DFT results

compound & symmetry & method & result \\
\hline
hexagonal La$_{3}$Sc & P6$_{3}$/mmc & PET-OMat-S (machine-learned potential) & frequency of the lowest Γ-point optical mode (negative values denote imaginary frequencies) 28.81 cm-1 \\
V2CO & R-3m & DFT (PBEsol) & frequency of the lowest Γ-point optical mode (negative values denote imaginary frequencies) 222.2 cm-1 \\
monoclinic PdAu$_{4}$ & C2/m & EAM (force field) & frequency of the lowest Γ-point optical mode (negative values denote imaginary frequencies) 61.21 cm-1 \\
trigonal ordered Cd$_{0.5}$Hg$_{0.5}$S$_{0.5}$Te$_{0.5}$ & P3m1 & DFT-LDA & frequency of the lowest Γ-point optical mode (negative values denote imaginary frequencies) 23.10 cm-1 \\
Mo6C5 & C2/m & DFT (PBEsol) & frequency of the lowest Γ-point optical mode (negative values denote imaginary frequencies) 110.6 cm-1 \\
rhombohedral ScTaPd$_{2}$Sn$_{2}$ & R3m & MACE-MPA-0 (machine-learned potential) & frequency of the lowest Γ-point optical mode (negative values denote imaginary frequencies) 67.58 cm-1 \\
hexagonal HfMoN$_{2}$ & P-6m2 & DFT (PBEsol) & frequency of the lowest Γ-point optical mode (negative values denote imaginary frequencies) 94.10 cm-1 \\
rhombohedral ordered Sn$_{0.5}$Ge$_{0.5}$Se$_{0.5}$Te$_{0.5}$ & R3m & DFT (PBEsol) & frequency of the lowest Γ-point optical mode (negative values denote imaginary frequencies) 68.55 cm-1 \\
trigonal PdNiBi$_{2}$ & P-3m1 & MACE-MPA-0 (machine-learned potential) & frequency of the lowest Γ-point optical mode (negative values denote imaginary frequencies) 77.40 cm-1 \\
Ti2CuAl & Pmmm & PET-OMAD-S (machine-learned potential) & frequency of the lowest Γ-point optical mode (negative values denote imaginary frequencies) 155.8 cm-1 \\
TaW3Mo & Fmm2 & PET-OMat-S (machine-learned potential) & frequency of the lowest Γ-point optical mode (negative values denote imaginary frequencies) 73.88 cm-1 \\
orthorhombic FeCoNi & Imm2 & EAM (force field) & frequency of the lowest Γ-point optical mode (negative values denote imaginary frequencies) 154.8 cm-1 \\
ZnSnO3 & C2/m & MACE-MPA-0+D3(BJ) (machine-learned potential) & frequency of the lowest Γ-point optical mode (negative values denote imaginary frequencies) 71.50 cm-1 \\
orthorhombic NbVO$_{5}$ & Pmn2$_{1}$ & DFT (PBE) & frequency of the lowest Γ-point optical mode (negative values denote imaginary frequencies) 40.32 cm-1; average ε$_{∞}$ 5.385; orientationally averaged refractive index in the long-wavelength limit 2.321 \\
orthorhombic ordered TiGa$_{0.5}$Al$_{0.5}$ & Pmmm & DFT (PBE) & frequency of the lowest Γ-point optical mode (negative values denote imaginary frequencies) 143.8 cm-1 \\
monoclinic Ni$_{3}$Sn$_{2}$Bi$_{2}$ & C2/m & DFT (PBEsol) & frequency of the lowest Γ-point optical mode (negative values denote imaginary frequencies) 77.55 cm-1 \\
monoclinic Ta$_{2}$Nb$_{4}$C$_{3}$ & C2/m & PET-OMAD-S (machine-learned potential) & frequency of the lowest Γ-point optical mode (negative values denote imaginary frequencies) 110.6 cm-1 \\
tetragonal ordered Ga$_{0.2}$Al$_{0.8}$P & I-4m2 & MACE-MPA-0 (machine-learned potential) & frequency of the lowest Γ-point optical mode (negative values denote imaginary frequencies) 87.71 cm-1 \\
Mo3CrN4 & P-6m2 & PET-OMat-S (machine-learned potential) & frequency of the lowest Γ-point optical mode (negative values denote imaginary frequencies) 103.9 cm-1 \\
trigonal ordered Mg$_{0.5}$Zn$_{0.5}$Se & P3m1 & PET-OMAD-S (machine-learned potential) & frequency of the lowest Γ-point optical mode (negative values denote imaginary frequencies) 47.32 cm-1 \\
monoclinic Mn$_{2}$Fe$_{2}$Co & Cm & MEAM (force field) & frequency of the lowest Γ-point optical mode (negative values denote imaginary frequencies) 116.8 cm-1 \\
hexagonal CaGa$_{2}$GeTe & P6$_{3}$mc & DFT (PBE) & frequency of the lowest Γ-point optical mode (negative values denote imaginary frequencies) 30.58 cm-1 \\
orthorhombic Y$_{2}$Sc$_{3}$N$_{5}$ & Immm & DFT (PBEsol) & frequency of the lowest Γ-point optical mode (negative values denote imaginary frequencies) 140.4 cm-1 \\
Ta2NbP3 & P-62m & PET-OMat-S (machine-learned potential) & frequency of the lowest Γ-point optical mode (negative values denote imaginary frequencies) 138.1 cm-1 \\